Computed values

rev-vdW-DF2 gives the band of the Mg-O stretch of OH2 bonded to Mg (one mode per cell) at the reacting site before the step Mg-O-H* + HfCl4 → Mg-O-HfCl3* + HCl (earlier: MgCp2 binds at O-H and loses Cp as CpH, then H2O replaces the grafted group's Cp with OH, releasing CpH) on α-cristobalite SiO2(101) with a single-silanol density of 4.9 nm⁻² (cell area 1.6 nm²) (remark: other bonds also changed, which the equation doesn't show) a mean length of the stretching bonds of 2.010 Å.